{"formula": "BaAlSnH(11-20) surface", "sg": "P3m1", "case": "11.4 Å film", "xc": "vdW-DF-cx", "ionization potential [eV]": 3.9}
{"formula": "scandium(III) selenide", "sg": "R-3m", "case": "atomically thin sheet, 3 layers", "xc": "r2SCAN+D3(BJ)", "cleavage energy [J/m²]": 0.3}